Q: What does r2SCAN give for Sc$_{3}$Ni$_{2}$Hg (space group P4/mmm)?
A: The DOS within ~0.2 eV of E$_{F}$ is 0.640 states/eV per atom.

Task: estimate the PBEsol result for HfZrO2Se2 (space group Pmm2).
Answer: longest Se bond length in the first coordination shell 2.770 Å

Q: What does LDA give for Ta$_{2}$Mn$_{3}$Co (space group R$\bar{3}$m) (remark: doubtful: it includes the strain energy of another functional's geometry)?
A: The heat of formation is -0.29 eV per atom.

Q: What does PBEsol+DMFT give for TaMoCo$_{4}$Al$_{2}$ (space group P4/mmm) (ε$_{biax}$ = +1.5% in the (001) plane)?
A: The largest long-lived d-shell local moment in the paramagnetic state is 0.573 μB, the largest equal-time local magnetic moment of any d shell is 1.764 μB and the quasiparticle mass enhancement 1/Z is 1.954.

Q: What does TASK give for Sb$_{3}$AlN$_{2}$As$_{2}$ (space group P3m1)?
A: The average electron effective mass is 0.57 m_0.

Task: estimate the r2SCAN result for La5SeP4 (space group R-3m).
Answer: ρ 5.310 g/cm3, average nearest-neighbor distance ⟨d$_{NN}$⟩ 2.997 Å, lattice parameter along the a axis 4.293 Å, c lattice constant 52.74 Å and average distance from the La site to its 6 nearest neighbors 3.040 Å

Q: What does r2SCAN50 give for ordered AlAs$_{0.8}$Sb$_{0.2}$ (space group Imm2) (ε$_{biax}$ = +1.2% in the (001) plane)?
A: The calculated smallest direct gap is 3.597 eV.

Task: estimate the WC result for RuO2 (space group Pa-3).
Answer: DOS within ~0.4 eV of E$_{F}$ 0.569 states/eV per atom